DFT results

Task: estimate the r2SCAN+D3(BJ) result for silicon-site vanadium in orthorhombic Se₂Si [Ibam] (1 in 12).
Answer: net magnetic moment of the simulation cell (spin only) 1 μB and maximum spin magnetic moment on a single atom 1.109 μB

Task: estimate the r2SCAN+rVV10 result for selenium-site carbon in wurtzite SeZn [P6₃mc] (1 in 18) (remark: doubtful: the moment doesn't fit the electron count, so bands are partly filled on this k-mesh).
Answer: net magnetic moment of the simulation cell (spin only) 1.185 μB and maximum spin magnetic moment on a single atom 0.379 μB

Task: estimate the r2SCAN result for chlorine-site sulfur (site 1 of 6) in Cl₃KTc [Cc] (1 in 24).
Answer: net magnetic moment of the simulation cell (spin only) 1 μB and maximum spin magnetic moment on a single atom 0.431 μB

Q: What does PBEsol give for a neutral rubidium vacancy defect (6-fold site) in CrH₆Rb₃ [Fm3̄m] (40-atom cell)?
A: The net magnetic moment of the simulation cell (spin only) is 11 μB and the maximum spin magnetic moment on a single atom is 2.101 μB.

Q: What does TASK give for boron-site cobalt in c-BN (12.5% Co)?
A: The net magnetic moment of the simulation cell (spin only) is 1.998 μB and the maximum spin magnetic moment on a single atom is 1.645 μB.

Q: What does PBEsol give for a neutral bromine vacancy defect in Br₄HgLi₂ [P4̄2m] (28-atom cell)?
A: The net magnetic moment of the simulation cell (spin only) is 0.926 μB and the maximum spin magnetic moment on a single atom is 0.267 μB.

Q: What does HSE06 give for Sc substituting for Zr in a sheet of ZrTiSe2Te2 (1 in 12) (remark: doubtful)?
A: The net magnetic moment of the simulation cell (spin only) is 0.999 μB.

Q: What does r2SCAN+rVV10 give for tantalum-site barium in fergusonite O₄TaY [C2/c] (1 in 4)?
A: The net magnetic moment of the simulation cell (spin only) is 3 μB and the maximum spin magnetic moment on a single atom is 0.500 μB.

Q: What does HSE06 give for aluminum-site lead (site 3 of 7) in Al₇As₂Sb₅ [R3m] (1 in 21) (remark: doubtful)?
A: The net magnetic moment of the simulation cell (spin only) is 0.500 μB and the maximum spin magnetic moment on a single atom is 0.060 μB.

Task: estimate the rVV10 result for selenium-site antimony (site 1 of 3) in SSe₃W₂ [Pmm2] (1 in 12) (remark: doubtful).
Answer: net magnetic moment of the simulation cell (spin only) 0.193 μB and maximum spin magnetic moment on a single atom 0.024 μB

Q: What does LDA give for Sb substituting for C in CuBC4N4 [P-43m] (1 in 16) (remark: doubtful)?
A: The net magnetic moment of the simulation cell (spin only) is 0.335 μB and the maximum spin magnetic moment on a single atom is 0.032 μB.

Q: What does rVV10+U give for copper-site palladium in Cu₂MnSe₄Si [Pmn2₁] (1 in 8)?
A: The net magnetic moment of the simulation cell (spin only) is 19 μB and the maximum spin magnetic moment on a single atom is 4.521 μB.

Task: estimate the r2SCAN+rVV10 result for tantalum-site silver in perovskite KO₃Ta (12.5% Ag) (remark: doubtful).
Answer: net magnetic moment of the simulation cell (spin only) 0.074 μB and maximum spin magnetic moment on a single atom 0.029 μB

Task: estimate the SOGGA result for sulfur-site arsenic (site 2 of 3) in S₃Sr₂Zn [Pnma] (1 in 24).
Answer: net magnetic moment of the simulation cell (spin only) 1.001 μB and maximum spin magnetic moment on a single atom 0.287 μB

Q: What does r2SCAN give for Te substituting for V in Ba3V2O8 [R-3m] (12.5% Te)?
A: The net magnetic moment of the simulation cell (spin only) is 1 μB and the maximum spin magnetic moment on a single atom is 0.211 μB.

Task: estimate the r2SCAN+rVV10 result for a neutral manganese vacancy defect in Al₅Mn [P6̄2m] (36-atom cell) (remark: doubtful: the moment doesn't fit the electron count, so bands are partly filled on this k-mesh).
Answer: net magnetic moment of the simulation cell (spin only) 4.349 μB and maximum spin magnetic moment on a single atom 2.679 μB

Task: estimate the PBEsol result for a neutral tin vacancy defect in CoLi₂S₄Sn [Pc] (32-atom cell) (remark: doubtful: the moment doesn't fit the electron count, so bands are partly filled on this k-mesh).
Answer: net magnetic moment of the simulation cell (spin only) 13.74 μB and maximum spin magnetic moment on a single atom 2.278 μB

Task: estimate the r2SCAN+D3(BJ)-ATM result for barium-site scandium (12-fold site) in Ba₃Nb₂O₉Sr [P3̄m1] (1 in 9).
Answer: net magnetic moment of the simulation cell (spin only) 1 μB and maximum spin magnetic moment on a single atom 0.081 μB

Q: What does PBEsol give for a neutral Mo vacancy (next to 5 S and 1 Te) in a sheet of Mo3S5Te (27-atom cell) (remark: doubtful: the moment doesn't fit the electron count, so bands are partly filled on this k-mesh)?
A: The net magnetic moment of the simulation cell (spin only) is 1.5 μB and the maximum spin magnetic moment on a single atom is 0.229 μB.

Task: estimate the PBEsol result for oxygen-site nitrogen (site 4 of 4) in Cu₂O₁₀P₂U [C2/m] (1 in 20).
Answer: net magnetic moment of the simulation cell (spin only) 1 μB and maximum spin magnetic moment on a single atom 0.610 μB

Task: estimate the r2SCAN result for a neutral antimony vacancy defect (site 1 of 4) in Ga₃InSb₄ [Pm] (32-atom cell) (remark: doubtful: the moment doesn't fit the electron count, so bands are partly filled on this k-mesh).
Answer: net magnetic moment of the simulation cell (spin only) 0.750 μB and maximum spin magnetic moment on a single atom 0.150 μB

Task: estimate the r2SCAN+D3(BJ) result for selenium-site bromine (site 2 of 4) in Ga₃In₅S₄Se₄ [P1] (1 in 8) (remark: doubtful: the moment doesn't fit the electron count, so bands are partly filled on this k-mesh).
Answer: net magnetic moment of the simulation cell (spin only) 0.556 μB and maximum spin magnetic moment on a single atom 0.064 μB

Q: What does N12 give for calcium-site silver in cubic pyrochlore Ca₂Nb₂O₇ (1 in 8)?
A: The net magnetic moment of the simulation cell (spin only) is 0.999 μB and the maximum spin magnetic moment on a single atom is 0.388 μB.

Task: estimate the r2SCAN result for cadmium-site silver in CdGe₂O₇Sn [Imma] (1 in 4).
Answer: net magnetic moment of the simulation cell (spin only) 1 μB and maximum spin magnetic moment on a single atom 0.441 μB

Task: estimate the WC result for calcium-site silver in C₂CaMnO₆ [R3̄] (1 in 4).
Answer: net magnetic moment of the simulation cell (spin only) 19 μB and maximum spin magnetic moment on a single atom 4.495 μB

Q: What does r2SCAN give for zinc-site silver (site 2 of 2) in O₈V₂Zn₃ [Cmce] (1 in 6)?
A: The net magnetic moment of the simulation cell (spin only) is 1 μB and the maximum spin magnetic moment on a single atom is 0.474 μB.

Task: estimate the r2SCAN result for Se substituting for I in Rb2MgCl2I2 [I4/mmm] (1 in 10).
Answer: net magnetic moment of the simulation cell (spin only) 1 μB

Q: What does TASK give for a neutral In vacancy (site 1 of 2) in Y2In3Al3N8 [P-4] (32-atom cell)?
A: The net magnetic moment of the simulation cell (spin only) is 1 μB and the maximum spin magnetic moment on a single atom is 0.379 μB.

Q: What does BEEF-vdW give for molybdenum-site tantalum in a sheet of MgMoO₆Te (1 in 4)?
A: The net magnetic moment of the simulation cell (spin only) is 1 μB and the maximum spin magnetic moment on a single atom is 0.195 μB.

Task: estimate the TASK result for zinc-site arsenic in gahnite (Al₂O₄Zn) (1 in 4).
Answer: net magnetic moment of the simulation cell (spin only) 0.995 μB and maximum spin magnetic moment on a single atom 0.446 μB

Q: What does TPSS give for oxygen-site phosphorus (site 6 of 8) in AlGa₃O₈Si [Cm] (1 in 16)?
A: The net magnetic moment of the simulation cell (spin only) is 1 μB and the maximum spin magnetic moment on a single atom is 0.343 μB.

Q: What does r2SCAN+SOC give for a neutral magnesium vacancy defect (6-fold site) in Ge₃Mg₂O₈ [P6₃mc] (26-atom cell)?
A: The net magnetic moment of the simulation cell (spin only) is 2 μB, the maximum spin magnetic moment on a single atom is 0.345 μB and the largest orbital moment magnitude on any atom is 0.001 μB.